[harmonic transition-state theory on optB88-vdW//rev-vdW-DF2] elementary step Ni(CH2CHCH2)2* + H* ⟶ Ni(CH2CHCH2)* + CH3CHCH2* on Ni-terminated δ-phase Ni2Si(100) (axes b < a < c) (remark: the same calculation in rev-vdW-DF2 missed its lab check on barriers; the barrier may be far too high, as the path may not begin at the reactant's lowest pose): log10 of the forward rate constant in s⁻¹ (200 °C, per site at unit coverages) = 6.8, log10 of the forward rate constant in s⁻¹ (300 °C, per site at unit coverages) = 7.9, log10 of the forward rate constant in s⁻¹ (400 °C, per site at unit coverages) = 8.6, log10 of the backward rate constant in s⁻¹ (300 °C, per site at unit coverages) = 0.8